1. ordered Ti$_{0.5}$Hf$_{0.5}$Ir in P4/mmm, no. 123: PBEsol softest optical mode frequency at q = 0 (negative if unstable) 83.66 cm^-1, phonon-limited in-plane resistivity ρ$_{ab}$ at 300 K 22.78 μΩ cm, phonon-limited resistivity along the c axis at 300 K 21.46 μΩ cm, electron-phonon mass enhancement parameter λ 0.547, electron mean free path at 300 K 5.945 nm